{"compound": "ordered In0.5Al0.5N", "space_group": "Pmc21", "method": "SevenNet-0 (machine-learned potential)", "volume [A^3/atom]": 13.1}
{"compound": "HfZrO4", "space_group": "Pc", "system": "(010) surface, 15.7 Å film", "method": "PBE", "remark": "doubtful: it includes the strain energy of another functional's geometry", "surface energy σ [J/m²]": 1.23}